1. SiC7 (#215): DFT (PBEsol) volume 6.8 Å³ per atom